Compound, Space group, observed, Functional, Remark, Result
W3Ta2Ti, "Amm2, #38", -, PET-MAD-S 1.6 (machine-learned potential), -, shear modulus (Hill average) 62.45 GPa; Young's modulus (Hill average) 167.5 GPa; Poisson's ratio (Hill average) 0.341; longitudinal speed of sound in a polycrystal 4.030 km/s; transverse speed of sound in a polycrystal 1.978 km/s; elastic Debye temperature 258.9 K
Pd3V2, "I4/mmm, #139", -, PET-OMat-S (machine-learned potential), -, shear modulus (Hill average) 77.92 GPa; Young's modulus (Hill average) 203.9 GPa; elastic constant C11 328.6 GPa; elastic constant C12 76.66 GPa; elastic constant C13 126.7 GPa; elastic constant C33 279.9 GPa
InBN2, "P-4m2, #115", -, PET-MAD-S 1.6 (machine-learned potential), -, shear modulus (Hill average) 101.1 GPa; Young's modulus (Hill average) 263.2 GPa; elastic constant C11 384.8 GPa; elastic constant C12 73.37 GPa; elastic constant C13 164.9 GPa; elastic constant C33 445.1 GPa
Cd2RaAs2, "P-3m1, #164", -, PET-MAD-S 1.6 (machine-learned potential), -, shear modulus (Hill average) 14.42 GPa; Young's modulus (Hill average) 39.06 GPa; elastic constant C11 74.27 GPa; elastic constant C12 28.01 GPa; elastic constant C13 31.92 GPa; elastic constant C33 71.37 GPa
Ga2SbTe4, "I4/m, #87", -, PET-OMAD-S (machine-learned potential), -, shear modulus (Hill average) 16.90 GPa; Young's modulus (Hill average) 39.87 GPa; elastic constant C11 44.95 GPa; elastic constant C12 5.96 GPa; elastic constant C13 7.02 GPa; elastic constant C33 58.34 GPa
Pd2P4S11O, P2, -, MACE-MPA-0 (machine-learned potential), -, shear modulus (Hill average) 10.97 GPa; Young's modulus (Hill average) 28.45 GPa; highest zone-centre vibration of the computed cell 646.7 cm⁻¹; Poisson's ratio (Hill average) 0.297; longitudinal speed of sound in a polycrystal 3.591 km/s; transverse speed of sound in a polycrystal 1.929 km/s
AgLuSSe, "R-3m, #166", -, MACE-MPA-0 (machine-learned potential), -, shear modulus (Hill average) 12.02 GPa; Young's modulus (Hill average) 33.90 GPa; elastic constant C11 76.63 GPa; elastic constant C12 63.29 GPa; elastic constant C13 46.90 GPa; elastic constant C33 95.04 GPa
Al2Cu2Ru, "P3m1, #156", -, PET-MAD-S 1.6 (machine-learned potential), -, shear modulus (Hill average) 48.21 GPa; Young's modulus (Hill average) 128.4 GPa; elastic constant C11 192.1 GPa; elastic constant C12 104.0 GPa; elastic constant C13 71.17 GPa; elastic constant C33 269.9 GPa
GaZn2La3, "P4/mmm, #123", -, PET-OMat-S (machine-learned potential), -, shear modulus (Hill average) 22.60 GPa; Young's modulus (Hill average) 58.28 GPa; elastic constant C11 63.39 GPa; elastic constant C12 37.51 GPa; elastic constant C13 37.33 GPa; elastic constant C33 63.68 GPa
CaSrNBr, "R3m, #160", -, PET-MAD-S 1.6 (machine-learned potential), -, shear modulus (Hill average) 35.79 GPa; Young's modulus (Hill average) 87.30 GPa; elastic constant C11 107.6 GPa; elastic constant C12 30.92 GPa; elastic constant C13 24.63 GPa; elastic constant C33 93.31 GPa
SrBa3Cl4Br4, "I4mm, #107", -, PET-OMAD-S (machine-learned potential), -, shear modulus (Hill average) 10.74 GPa; Young's modulus (Hill average) 28.84 GPa; highest zone-centre vibration of the computed cell 166.8 cm⁻¹; energy of mixing from SrClBr and BaClBr in the P4/nmm structure 3.685 meV/atom; Poisson's ratio (Hill average) 0.343; longitudinal speed of sound in a polycrystal 3.344 km/s
CaRaBaSeO6, "F-43m, #216", -, PBEsol+D3(BJ), -, shear modulus (Hill average) 75.99 GPa; Young's modulus (Hill average) 190.3 GPa; elastic constant C11 235.4 GPa; elastic constant C12 74.20 GPa; elastic constant C44 73.08 GPa
ScHf2B6, P6/mmm, -, PET-OMAD-S (machine-learned potential), -, shear modulus (Hill average) 203.9 GPa; Young's modulus (Hill average) 463.1 GPa; elastic constant C11 523.4 GPa; elastic constant C12 45.15 GPa; elastic constant C13 103.9 GPa; elastic constant C33 363.5 GPa
Ag5Co, "Cmmm, #65", -, EAM (force field), not the ground state, shear modulus (Hill average) 39.93 GPa; Young's modulus (Hill average) 107.5 GPa; Poisson's ratio (Hill average) 0.346; longitudinal speed of sound in a polycrystal 4.062 km/s; transverse speed of sound in a polycrystal 1.972 km/s; elastic Debye temperature 261.1 K
Y6Cu2AlIn3, I4mm, -, PET-MAD-S 1.6 (machine-learned potential), -, shear modulus (Hill average) 30.59 GPa; Young's modulus (Hill average) 78.60 GPa; elastic constant C11 103.2 GPa; elastic constant C12 30.47 GPa; elastic constant C13 49.38 GPa; elastic constant C33 82.74 GPa
Fe3Ni2, "Immm, #71", "Fe0.60Ni0.40 (alloy, Fm-3m): shear modulus = 72 GPa (paramagnetic-state modulus)", MACE-MPA-0 (machine-learned potential), -, shear modulus (Hill average) 65.74 GPa; Young's modulus (Hill average) 173.0 GPa; Poisson's ratio (Hill average) 0.316; longitudinal speed of sound in a polycrystal 5.455 km/s; transverse speed of sound in a polycrystal 2.830 km/s; elastic Debye temperature 417.4 K
ZnBa4, "I4/mmm, #139", -, PET-OMAD-S (machine-learned potential), -, shear modulus (Hill average) 8.56 GPa; Young's modulus (Hill average) 20.01 GPa; elastic constant C11 26.79 GPa; elastic constant C12 1.22 GPa; elastic constant C13 4.90 GPa; elastic constant C33 16.08 GPa
Ca2Si3O8, "C2/m, #12", -, SevenNet-0 (machine-learned potential), -, shear modulus (Hill average) 58.91 GPa; Young's modulus (Hill average) 154.5 GPa; Poisson's ratio (Hill average) 0.311; longitudinal speed of sound in a polycrystal 7.855 km/s; transverse speed of sound in a polycrystal 4.111 km/s; elastic Debye temperature 621.0 K
AgAlGeSe2S2, C2, -, MACE-MPA-0 (machine-learned potential), -, shear modulus (Hill average) 15.93 GPa; Young's modulus (Hill average) 41.22 GPa; highest zone-centre vibration of the computed cell 407.5 cm⁻¹; energy of mixing from AgAlGeSe4 and AgAlGeS4 in the I-4 structure 6.942 meV/atom; Poisson's ratio (Hill average) 0.294; longitudinal speed of sound in a polycrystal 3.618 km/s
Bi2GaInS2, "Cm, #8", -, LDA, -, shear modulus (Hill average) 12.09 GPa; Young's modulus (Hill average) 30.94 GPa; Poisson's ratio (Hill average) 0.279
SnZnAsSb, "R3m, #160", -, PET-OMat-S (machine-learned potential), -, shear modulus (Hill average) 19.33 GPa; Young's modulus (Hill average) 49.95 GPa; elastic constant C11 79.48 GPa; elastic constant C12 25.88 GPa; elastic constant C13 19.17 GPa; elastic constant C33 73.70 GPa
Zn2HgSeTe2, "Imm2, #44", -, PET-MAD-S 1.6+D3(BJ) (machine-learned potential), -, shear modulus (Hill average) 21.12 GPa; Young's modulus (Hill average) 55.54 GPa; Poisson's ratio (Hill average) 0.315; longitudinal speed of sound in a polycrystal 3.460 km/s; transverse speed of sound in a polycrystal 1.798 km/s; elastic Debye temperature 196.8 K
Na2CsH3, "Immm, #71", -, MACE-MPA-0 (machine-learned potential), -, shear modulus (Hill average) 11.96 GPa; Young's modulus (Hill average) 30.11 GPa; Poisson's ratio (Hill average) 0.259; longitudinal speed of sound in a polycrystal 3.772 km/s; transverse speed of sound in a polycrystal 2.152 km/s; elastic Debye temperature 264.6 K
ScBiS3, "P21/m, #11", -, PET-OMAD-S (machine-learned potential), -, shear modulus (Hill average) 16.04 GPa; Young's modulus (Hill average) 41.18 GPa; Poisson's ratio (Hill average) 0.283; longitudinal speed of sound in a polycrystal 3.359 km/s; transverse speed of sound in a polycrystal 1.847 km/s; elastic Debye temperature 210.4 K
Ru4V7Nb, "Cm, #8", -, MACE-MPA-0 (machine-learned potential), -, shear modulus (Hill average) 105.3 GPa; Young's modulus (Hill average) 278.3 GPa; highest zone-centre vibration of the computed cell 323.9 cm⁻¹; energy of mixing from V2Ru and Nb2Ru in the I4/mmm structure 17.75 meV/atom; Poisson's ratio (Hill average) 0.321; longitudinal speed of sound in a polycrystal 6.862 km/s
Ag4PdPt, "Pmmm, #47", -, EAM (force field), -, shear modulus (Hill average) 42.42 GPa; Young's modulus (Hill average) 115.9 GPa; Poisson's ratio (Hill average) 0.366; longitudinal speed of sound in a polycrystal 3.954 km/s; transverse speed of sound in a polycrystal 1.819 km/s; elastic Debye temperature 243.0 K
Sc4La3BiO12, P1, -, MACE-MPA-0 (machine-learned potential), -, shear modulus (Hill average) 67.76 GPa; Young's modulus (Hill average) 171.0 GPa; highest zone-centre vibration of the computed cell 660.1 cm⁻¹; energy of mixing from ScBiO3 and ScLaO3 in the Cc structure 7.967 meV/atom; Poisson's ratio (Hill average) 0.262; longitudinal speed of sound in a polycrystal 5.920 km/s
SrBa2NP, "P4/mmm, #123", -, GGA-PBEsol, -, shear modulus (Hill average) 30.13 GPa; Young's modulus (Hill average) 74.16 GPa; elastic constant C11 91.94 GPa; elastic constant C12 23.21 GPa; elastic constant C13 18.53 GPa; elastic constant C33 109.0 GPa
Cs3SO4Cl, "P-43m, #215", -, vdW-DF2, -, shear modulus (Hill average) 10.36 GPa; Young's modulus (Hill average) 27.54 GPa; elastic constant C11 57.16 GPa; elastic constant C12 11.72 GPa; elastic constant C44 5.74 GPa
CdAg2SiSe2Te2, "C2, #5", -, SevenNet-0+D3(BJ) (machine-learned potential), -, shear modulus (Hill average) 6.07 GPa; Young's modulus (Hill average) 17.22 GPa; Poisson's ratio (Hill average) 0.418; longitudinal speed of sound in a polycrystal 2.731 km/s; transverse speed of sound in a polycrystal 1.024 km/s; elastic Debye temperature 114.5 K
Be8Se7O, "P3m1, #156", -, PET-OMAD-S (machine-learned potential), -, shear modulus (Hill average) 58.47 GPa; Young's modulus (Hill average) 143.0 GPa; highest zone-centre vibration of the computed cell 616.3 cm⁻¹; energy of mixing from BeO and BeSe in the P63mc structure 127.2 meV/atom; Poisson's ratio (Hill average) 0.223; longitudinal speed of sound in a polycrystal 6.162 km/s
W2GeSi3, Cm, -, MACE-MPA-0 (machine-learned potential), -, shear modulus (Hill average) 179.3 GPa; Young's modulus (Hill average) 441.2 GPa; Poisson's ratio (Hill average) 0.230; longitudinal speed of sound in a polycrystal 7.005 km/s; transverse speed of sound in a polycrystal 4.147 km/s; elastic Debye temperature 568.5 K